Computed values

Compound, Space group, System, Theory, Remark, a-axis length [Å], b-axis lattice constant [Å], c [Å], ρ_calc [g/cm^3], Average nearest-neighbor distance [Å], Shortest Pt–X distance (X in the first shell) [Å]
Mn₃Co₂PtNi₂ intermetallic, Fmm2, ε_biax = -2.4% in the (001) plane, GGA-PBEsol, doubtful, 6.881, 6.952, 7.464, 11.07, 2.433, 2.445